At the MS-B86bl level, Al incorporated on the B sublattice (Al_{B}) in Sc2Rh5GaB2 (P4/mbm, tetragonal) (1/8 substitution) shows a D(E) averaged from about 0.4 eV below to about 0.4 eV above E_F of 0.290 states/eV per atom.
According to HSE06 hybrid DFT, Nb6PtGa(100) surface (I4/mmm, tetragonal) (11.9-Å-thick slab) has a D(E) averaged from about 0.2 eV below to about 0.2 eV above E_F of 0.746 states/eV per atom.